We ran rVV10 on PtTeBr2 (P21/m) and found that its mean atomic volume is 29.3 Å3/atom.

We ran r²SCAN on orthorhombic Ge2SiN4 (Imma) and found that its mean atomic volume is 9.3 Å3/atom.

When orthorhombic V5Ni (Cmmm) is calculated with r²SCAN, the mean atomic volume is 12.7 Å3/atom.

We ran PET-OMAD-S (machine-learned potential) on Mg3Cd2O5 (I4/mmm) and found that its mean atomic volume is 11.1 Å3/atom.